First-principles data

We ran optPBE-vdW on CdAt2 (Fdd2, No. 43) and found that its electron band mass is 0.17 m0.

When TiCdNa2O4 (I-4, No. 82) is calculated with DFT (LDA), the electron band mass is 0.68 m0.

When ordered Cs0.5Li0.5I (P4/nmm, No. 129) is calculated with DFT (r2SCAN), the electron band mass is 0.45 m0.

When CsRbAuP (Ama2) is calculated with DFT (r2SCAN) (remark: doubtful), the electron band mass is 0.48 m0.

We ran DFT-PBEsol on Al2Ga3AsNP3 (C222_1, No. 20) and found that its electron band mass is 0.19 m0.

We ran v2-sregTM on a 2D form of ordered MoSe0.5Te1.5 (Cm, No. 8) (1L nanosheet) and found that its electron band mass is 0.60 m0.

We ran vdW-DF2 on Ba2CN2I2 (C2/m, No. 12) and found that its electron band mass is 0.85 m0.

When LiCs2Sb (Cmcm, No. 63) is calculated with DFT-PBEsol, the electron band mass is 0.19 m0.

We ran LDA (VWN) on SrPb2Te2Se (Immm) and found that its electron band mass is 0.17 m0.

When ZnSiO3 (zinc metasilicate) (Ibam, No. 72) is calculated with DFT-PBEsol (remark: doubtful: the cells may differ in a second way, such as a distortion that only some of them made, so their differences needn't come from the stated change), the electron band mass is 0.46 m0.

When ScLuC3N6 (R3, No. 146) is calculated with DFT (r2SCAN) (remark: doubtful), the electron band mass is 1.80 m0.

When Y4Se3STe2 (C2, No. 5) is calculated with DFT-PBEsol (remark: doubtful), the electron band mass is 0.36 m0.

We ran mBEEF on MgBeSnPbP4 (I-4) and found that its electron band mass is 0.37 m0.

When Al2ScYN4 (R3m, No. 160) is calculated with vdW-DF3-opt1, the electron band mass is 0.31 m0.

We ran DFT-PBEsol on Ca2Pb3As3O12Br (P63/m) and found that its electron band mass is 0.97 m0.

We ran DFT-PBEsol on Cs2PbCl2Br2 (I4/mmm) and found that its electron band mass is 0.31 m0.

We ran r2SCAN-L on Cs2Mg2Zn6AsP5 (Fmm2) and found that its electron band mass is 0.26 m0.

We ran rVV10 on a 2D form of BiSb5SeTe8 (Cm, No. 8) (layer count 2) and found that its electron band mass is 0.09 m0.

When Li3PTe4 (Pmn2_1, No. 31) is calculated with BLYP, the electron band mass is 0.68 m0.

When RhCo3Te4Br4 (R3m, No. 160) is calculated with HLE17, the electron band mass is 0.95 m0.

We ran N12 on AuPO4 (C2/c) (remark: doubtful: it relaxed to a cell whose proportions differ from the given one's by over 8%) and found that its electron band mass is 5.78 m0.

We ran HSE06+D3(BJ) on a 2D form of Bi2Sb4Se3Te6 (Cm, No. 8) (layer count 2) and found that its electron band mass is 0.10 m0.

When Mo2SSeTe2 (Cm, No. 8) is calculated with rVV10, the electron band mass is 0.65 m0.

We ran DFT-PBEsol on Zn4CdS2Te3 (R3m, No. 160) and found that its electron band mass is 0.10 m0.